DFT results

Calculations on an O atom (bonded to 3 Ga at 1.84 to 1.96 Å) in amorphous InGaZnO₄ (a-InGaZnO₄) (pristine structure from quench run 7) with LAK on r²SCAN geometries (remark: such values missed their lab check; a learned potential made the glass) yield a ¹⁷O QCC (C_Q) of 4.53 MHz.